First-principles data

## ilmenite-type sodium niobate [R-3]
r²SCAN results
density: 4.25 g/cm³
cohesive energy: 5.95 eV/atom
experiment: NaNbO3 (lueshite, Pbcm): density = 4.44 g/cm³

## Cs2NiTeS2 [P21/m]
r²SCAN+rVV10 results
density: 4.42 g/cm³
energy above competing phases: 137 meV/atom
cohesive energy: 3.37 eV/atom